Relaxed structures from a DFT study of a neutral Sb atom on N's site in clean GaN(0001)-2×2 with Ga adatoms

They can include metastable forms and reference structures, such as a clean host or a free molecule. Learned potentials proposed many of the starting structures, and made any amorphous part.

A slab (B3F9Ga63H9N59Sb), relaxed in r2SCAN+rVV10 with the first 45 atoms held:
144
Lattice="11.0051 0 0 -5.5026 9.5307 0 0 0 27.5" pbc="T T F"
F 0.544 0.077 6
F 2.546 1.078 6
F 7.915 2.021 6
F 6.047 3.254 6
F 8.049 4.255 6
F 2.412 5.198 6
F 0.545 6.431 6
F 2.546 7.432 6
F -3.091 8.375 6
B 1.834 0 6.457
B 7.337 3.177 6.457
B 1.834 6.354 6.457
H 7.337 0 6.987
H -0.917 1.588 6.987
H 4.586 1.588 6.987
H 1.834 3.177 6.987
H -0.917 4.765 6.987
H 4.585 4.765 6.987
H -3.668 6.354 6.987
H -0.917 7.942 6.987
H 4.585 7.942 6.987
N 1.834 0 7.997
N 7.337 0 7.997
N -0.917 1.588 7.997
N 4.586 1.588 7.997
N 1.834 3.177 7.997
N 7.337 3.177 7.997
N -0.917 4.765 7.997
N 4.585 4.765 7.997
N -3.668 6.354 7.997
N 1.834 6.354 7.997
N -0.917 7.942 7.997
N 4.585 7.942 7.997
Ga 3.668 0 8.635
Ga 9.171 0 8.635
Ga 0.917 1.588 8.635
Ga 6.42 1.588 8.635
Ga -1.834 3.177 8.635
Ga 3.668 3.177 8.635
Ga 0.917 4.765 8.635
Ga 6.42 4.765 8.635
Ga -1.834 6.354 8.635
Ga 3.668 6.354 8.635
Ga -4.585 7.942 8.635
Ga 0.917 7.942 8.635
N 0.878 1.538 10.529
N 3.728 3.178 10.526
N 0.882 4.813 10.534
N 3.664 0.014 10.608
N 6.427 1.587 10.592
N -1.813 3.176 10.608
N 6.427 4.767 10.588
N 3.665 6.34 10.606
N -1.838 6.366 10.584
N 6.406 7.929 10.592
N 0.903 7.956 10.588
N 3.664 9.519 10.585
Ga 1.83 3.173 10.919
Ga 7.347 3.179 11.247
Ga 7.333 6.352 11.246
Ga 1.83 9.529 11.247
Ga 4.601 1.591 11.269
Ga 10.085 1.573 11.272
Ga -0.923 4.779 11.269
Ga 4.604 4.765 11.269
Ga 1.822 6.37 11.253
Ga 4.578 7.93 11.263
Ga -0.922 7.955 11.263
Ga -3.684 9.521 11.256
N 4.703 1.541 13.226
N 9.992 1.509 13.231
N 7.367 3.183 13.214
N -1.02 4.845 13.225
N 4.709 4.818 13.227
N 7.335 6.349 13.195
N 1.817 6.488 13.218
N 4.567 7.914 13.221
N -0.929 7.971 13.222
N -3.691 9.41 13.223
N 1.831 9.527 13.194
Sb 1.827 3.161 13.275
Ga 3.649 0.025 13.878
Ga 6.511 1.576 13.875
Ga -1.807 3.175 13.878
Ga 6.508 4.781 13.903
Ga 3.649 6.326 13.882
Ga -1.892 6.426 13.88
Ga 6.391 7.859 13.876
Ga 0.887 8.026 13.903
Ga 3.608 9.464 13.88
Ga 4.067 3.184 14.029
Ga 0.724 5.114 14.022
Ga 0.714 1.235 14.08
N 3.661 0.005 15.829
N 6.445 1.589 15.825
N -1.829 3.175 15.829
N 3.66 6.342 15.834
N -1.848 6.376 15.828
N 6.418 7.926 15.826
N 3.653 9.522 15.829
N 3.753 3.188 15.937
N 0.883 4.845 15.933
N 6.439 4.771 15.884
N 0.911 7.962 15.884
N 0.875 1.518 16.024
Ga 7.349 0.027 16.522
Ga 4.615 1.562 16.525
Ga 1.854 3.213 16.451
Ga 7.355 3.156 16.507
Ga -0.955 4.779 16.524
Ga -3.654 6.379 16.521
Ga -0.946 7.949 16.507
Ga 4.583 7.939 16.489
Ga 10.006 1.58 16.557
Ga 4.586 4.798 16.557
Ga 1.86 6.371 16.556
Ga -3.636 9.456 16.557
N 4.593 1.568 18.388
N 1.849 3.205 18.444
N -0.939 4.762 18.387
N 4.586 7.944 18.363
N 7.35 0.028 18.494
N 10.036 1.59 18.518
N 7.349 3.151 18.483
N 4.568 4.778 18.523
N 1.852 6.345 18.523
N -3.653 6.38 18.494
N -0.946 7.941 18.483
N -3.643 9.487 18.518
Ga 0.914 1.586 18.743
Ga 6.43 4.765 18.833
Ga 0.91 7.952 18.833
Ga 3.674 3.147 19.223
Ga 0.887 4.756 19.226
Ga 3.687 0.011 19.273
Ga 6.399 1.592 19.259
Ga -1.835 3.2 19.272
Ga -1.822 6.339 19.256
Ga 3.685 6.385 19.273
Ga 6.388 7.937 19.26
Ga 3.678 9.502 19.258
Ga 4.583 1.6 20.908
Ga -0.91 4.771 20.907
Ga 4.586 7.946 20.913
